First-principles data

compound, space group, case, theory, ionization energy [eV]
Sb2OSSe, C2/m, "atomically thin sheet, 1 monolayer", HISS+SOC, 5.88
barium zinc oxysulfide, Pca21, "(100)-oriented surface, film 15.6 angstroms in thickness", DFT (PBEsol), 4.34
MgCd4S3Te2, I-4m2, "(100)-oriented surface, film 8.6 angstroms in thickness", hybrid DFT (HSE06), 5.90
thallium(I) triiodide, Pnma, "(001)-oriented surface, film 4.8 angstroms in thickness", hybrid DFT (HSE06), 6.68